Calculated properties

With r²SCAN+rVV10, we obtain for MgTiAuAg(110) surface (F$\bar{4}$3m, cubic) (11.4 Å film) a calculated band gap E$_{g}$ of 0.00 eV.
With HSE06, we obtain for RhPdBi$_{4}$(101) surface (P4/mmm, tetragonal) (15.4 Å film) a calculated band gap E$_{g}$ of 0.00 eV.